Computed values

ScGe3O6H3 in R3m | B3LYP | theoretical lowest direct band-gap energy E_dir 3.831 eV
IrPb in P63/mmc | PET-MAD-S 1.6 (machine-learned potential) | bulk elastic modulus 128 GPa
ordered Hf0.8Ti0.2SSe in P3m1, biaxial ε∥ = +2%, (0001) plane | r2SCAN+D3(BJ) | average volume per atom 23.9 Å³/atom
C2Cl4N3P in Cmcm, biaxial ε∥ = -0.5%, (001) plane | rVV10 | direction-averaged hole mass mh (harmonic mean) 1.619 m₀ | ΔE vs. the undeformed cell 0.134 meV per atom | average in-plane normal stress (+ tensile, − compressive) -0.229 GPa
S8Ta2TiV in P2/m | r2SCAN+D3(BJ) | total magnetic moment per atom 0.16 Bohr magnetons per atom
LiNa2Se4V in I-42m | DFT-r2SCAN | formation energy per atom -1.03 eV/atom
Ag5Cu3 in P2/m, biaxial ε∥ = -0.8%, (001) plane | EAM (force field) | ΔE vs. the undeformed cell 0.870 meV per atom | average in-plane normal stress (+ tensile, − compressive) -1.177 GPa
AsAuNa2S4 in Pmn21 | mBJ | CBM effective mass 0.69 m₀
MnSiN2 in P63/mmc, on the lattice of MnCN2 | DFT (LDA) | total magnetic moment per atom 0.76 Bohr magnetons per atom
Hf4ZrBN4 in I4/m | DFT-PBEsol | formation energy per atom -1.75 eV/atom
ordered Ta0.5Nb0.5Co2Mo in P-4m2 | DFT-r2SCAN | average volume per atom 13.3 Å³/atom
ordered Zn0.4Cd0.6S0.2Se0.8 in Imm2 | DD-r2SCANH | theoretical lowest direct band-gap energy E_dir 2.147 eV
BCuGeS4 in I-4 | DFT-PBEsol | elastic stiffness c33 104.2 GPa | elastic stiffness c44 55.70 GPa | Hill-averaged Poisson ratio 0.268 | aggregate compressional wave velocity VP 5.616 km/s | polycrystalline transverse sound velocity 3.162 km/s | elastic Debye temperature θD 403.2 K
C14H4I6N4 in P-1 | HSE06+D3(BJ) | CBM effective mass 4.60 m₀
ordered AgIn0.5Ga0.5O2 in P-3m1 | SevenNet-0 (machine-learned potential) | bulk elastic modulus 117 GPa
Fe13Sn3 in Pm-3m | OFR2 | DOS within ~0.4 eV of EF 0.778 states/eV per atom | spin polarization ratio near the Fermi energy -28.83 % | maximum atom-resolved spin moment 2.680 μ_B
Os4FeGa5 in P4/mmm | PBEsol+DMFT | max. long-lived d moment (PM state) 1.328 μ_B | instantaneous d-shell moment (maximum over sites) 2.083 μ_B | effective mass enhancement 1.691
Ru4Si6Y in I-42m | DFT-PBEsol | average volume per atom 15.9 Å³/atom
Al3La4 in R-3 | PET-OMAD-S (machine-learned potential) | elastic stiffness c44 7.55 GPa | Hill-averaged Poisson ratio 0.358 | aggregate compressional wave velocity VP 3.500 km/s | polycrystalline transverse sound velocity 1.645 km/s | elastic Debye temperature θD 184.5 K
Ge2Os2Pu in I4/mmm | DFT-r2SCAN | formation energy per atom -0.39 eV/atom
ordered Ge0.375Si0.625C in P3m1 | DFT-HSE06 (remark: doubtful: it includes the strain energy of another functional's geometry) | formation energy per atom 0.56 eV/atom
BaO6PbSn2 in Amm2, biaxial ε∥ = +0.5%, (001) plane | DFT-r2SCAN (remark: doubtful) | direction-averaged hole mass mh (harmonic mean) 1.344 m₀
BiBr6CdRb in P312 | DFT-HSE06 | formation energy per atom -1.19 eV/atom
NbPtAl in P-62m | PET-OMAD-S (machine-learned potential) (remark: without LO-TO splitting) | maximum zone-center phonon frequency (no LO-TO splitting) 315 cm-1
Sn4V in I-42m | DFT-PBEsol | DOS within ~0.4 eV of EF 0.622 states/eV per atom
Cd2Hg3S3Se2 in R-3m | DFT-HSE06 | theoretical band-gap energy 0.00 eV
CsLiZnTe2 in I-4m2 | DFT-PBEsol | direction-averaged hole mass mh (harmonic mean) 0.412 m₀ | VRH shear modulus G 14.66 GPa | Young's modulus (Voigt–Reuss–Hill average) 36.15 GPa | elastic stiffness c11 50.73 GPa | elastic stiffness c12 8.74 GPa
SbTi2 in Pnma | DFT-r2SCAN | mass density 6.399 g cm⁻³ | ⟨dNN⟩ 2.759 Å | lattice constant a 6.981 Å | lattice parameter b 3.710 Å | length of lattice vector c 8.716 Å | average distance from the Sb site to its 9 nearest neighbors 2.815 Å
CuInSe3SnTe in P1, +2.4% [010] uniaxial strain, lateral dimensions fixed | PET-OMat-S (machine-learned potential) | ΔE vs. the undeformed cell 2.110 meV per atom | stress along the uniaxial loading direction (positive for tension) 0.942 GPa
BaO8P2Te in C2/m | DFT-PBEsol (remark: doubtful) | direction-averaged hole mass mh (harmonic mean) 3.283 m₀
PdPtSn2S6 in Cm | DFT-HSE06 | theoretical lowest direct band-gap energy E_dir 2.328 eV
CO2 in P42/mnm, at 1 GPa | G0W0+BSE | binding energy of the lowest zero-momentum exciton 4.679 eV | BSE refractive index at 589 nm 1.464 [experiment: CO2 (cubic) at ambient pressure: refractive index = 1.4 (at 589 nm, solid CO2)]